## TiBaSiO5 (P21/c)
HSE06 results
magnetic moment: 0.00 μB/atom

## Nb3Sc2Ba5Te5 (I4/mmm)
PBEsol results
magnetic moment: 0.00 μB/atom

## ordered InAs0.75P0.25 (Pmm2)
r²SCAN+rVV10 results
magnetic moment: 0.00 μB/atom

## ZrAuIn (F-43m)
r²SCAN results
magnetic moment: 0.00 μB/atom

## Zn2Ta2NF11 (P4/mmm)
HSE06 results
magnetic moment: 0.00 μB/atom

## InCsSbTe (P-1)
r²SCAN+rVV10 results
magnetic moment: 0.00 μB/atom

## BaZrP2 (P63/mmc)
r²SCAN results
magnetic moment: 0.00 μB/atom

## Mg2Bi2Ba6Te5 (R-3m)
r²SCAN+rVV10 results
magnetic moment: 0.00 μB/atom

## orthorhombic SiAs2
r²SCAN results
magnetic moment: 0.00 μB/atom

## WSc8N10 (C2/m)
r²SCAN results
magnetic moment: 0.00 μB/atom

## Nb2HfBa2Cs2O10 (Fmm2)
r²SCAN results
magnetic moment: 0.00 μB/atom

## WSc2O6 (P42/mnm)
r²SCAN results
magnetic moment: 0.00 μB/atom